Simulation summary

Crystal & Space group & System & Functional & Remark & Result \\
\hline
Pt2Ge & I4/mmm & Sb substituting for Ge, 1 in 8 & DFT-LDA & - & D(E) averaged from about 0.4 eV below to about 0.4 eV above E$_F$ 0.283 states/eV per atom \\
Ni$_2$Al$_3$ & I4/mmm, #139 & - & DFT (PBEsol) & - & D(E) averaged from about 0.4 eV below to about 0.4 eV above E$_F$ 0.276 states/eV per atom \\
ScPt$_5$P & P4/mmm, #123 & neutral missing phosphorus atom (VP), simulation box of 28 atoms & r2SCAN meta-GGA & - & D(E) averaged from about 0.4 eV below to about 0.4 eV above E$_F$ 0.453 states/eV per atom \\
C11b Cr$_2$Al & - & hafnium atom occupying an aluminum lattice site (HfAl), 1/9 substitution & HSEsol & - & D(E) averaged from about 0.4 eV below to about 0.4 eV above E$_F$ 0.455 states/eV per atom \\
CsTe$_2$O$_6$ & Fd$\bar{3}$m, #227 & neutral missing tellurium atom (VTe), simulation box of 36 atoms & HSE06 hybrid DFT & doubtful: the run may have ended in a false, metastable or unconverged electronic or spin state & D(E) averaged from about 0.4 eV below to about 0.4 eV above E$_F$ 0.323 states/eV per atom \\
Cu2Sb-type MnAlGe & P4/nmm & Ni substituting for Ge, 12.5% Ni & MS-B86bl & - & D(E) averaged from about 0.4 eV below to about 0.4 eV above E$_F$ 0.333 states/eV per atom; spin polarisation near the Fermi level -9.66 %; total magnetization of the cell 16.13 Bohr magnetons; maximum atom-resolved spin moment 2.149 Bohr magnetons \\
TiRuRhAl & F$\bar{4}$3m, #216 & - & DFT (PBEsol) & - & D(E) averaged from about 0.4 eV below to about 0.4 eV above E$_F$ 0.145 states/eV per atom \\
K$_2$MgCoH$_6$ & P$\bar{3}$, #147 & neutral interstitial hydrogen (H$_{i}$), simulation box of 30 atoms & optPBE-vdW & - & D(E) averaged from about 0.4 eV below to about 0.4 eV above E$_F$ 0.212 states/eV per atom \\
Mg5Ta3N8 & R-3m & - & r2SCAN+D3(BJ)-ATM & - & D(E) averaged from about 0.4 eV below to about 0.4 eV above E$_F$ 0.152 states/eV per atom \\
BaGa$_2$Ge$_2$ & Cmcm, #63 & neutral interstitial germanium (Ge$_{i}$), simulation box of 30 atoms & r2SCAN+SOC & - & D(E) averaged from about 0.4 eV below to about 0.4 eV above E$_F$ 0.200 states/eV per atom \\
Sr$_2$Ir$_3$CuGe$_4$ & C222, #21 & aluminum atom occupying a germanium lattice site (AlGe) (site 1 of 3), 1/12 substitution & vdW-DF-cx & - & D(E) averaged from about 0.4 eV below to about 0.4 eV above E$_F$ 0.567 states/eV per atom \\
PtV$_2$Se$_6$ & C2/m, #12 & neutral missing selenium atom (Va$_{Se}$) (next to 3 V), simulation box of 27 atoms & r2SCAN meta-GGA & - & D(E) averaged from about 0.4 eV below to about 0.4 eV above E$_F$ 0.318 states/eV per atom; spin polarisation near the Fermi level 69.36 %; total magnetization of the cell 8.047 Bohr magnetons; maximum atom-resolved spin moment 1.647 Bohr magnetons \\